Calculated properties

## CoCuPt8 [Cmmm]
GGA-PBEsol results
density of electronic states g(E) within roughly 0.4 eV on either side of the Fermi level: 1.403 states/eV per atom
spin polarization near EF: -15.64 %
Hill shear modulus: 75.64 GPa
Hill-averaged Young's modulus: 207.2 GPa
Γ-point frequency of the computational cell's topmost phonon branch: 234.3 cm⁻¹
largest atomic spin magnetic moment: 1.911 μB

## orthorhombic Sc4Pd3AuAg4 [No. 44]
HSEsol results
density of electronic states g(E) within roughly 0.4 eV on either side of the Fermi level: 0.417 states/eV per atom
ΔE_mix vs. I4mm ScAuAg and I4mm ScPdAg: -0.896 meV per atom

## monoclinic Ta6C5 [No. 12], (001) in-plane biaxial strain of +2%
GGA-PBEsol results
density of electronic states g(E) within roughly 0.4 eV on either side of the Fermi level: 0.320 states/eV per atom
E(ε) − E(0): 15.23 meV per atom
average of the two in-plane principal stresses (tension taken as positive): 10.06 GPa

## monoclinic YScC [No. 10]
SCAN results
density of electronic states g(E) within roughly 0.4 eV on either side of the Fermi level: 0.691 states/eV per atom

## tetragonal MoRh2Cu [No. 139]
GGA-PBEsol results
remark: doubtful: it relaxed to a cell whose proportions differ from the given one's by over 8%
density of electronic states g(E) within roughly 0.4 eV on either side of the Fermi level: 0.637 states/eV per atom
Γ-point frequency of the computational cell's topmost phonon branch: 255.5 cm⁻¹

## Ba2Ga2AlSi [P-4m2]
PBEsol+D3(BJ) results
density of electronic states g(E) within roughly 0.4 eV on either side of the Fermi level: 0.481 states/eV per atom

## CrReFeAl [Pmmm]
HSE results
density of electronic states g(E) within roughly 0.4 eV on either side of the Fermi level: 0.369 states/eV per atom

## monoclinic Ti2PSe2 [No. 12]
DFT-LDA results
density of electronic states g(E) within roughly 0.4 eV on either side of the Fermi level: 0.404 states/eV per atom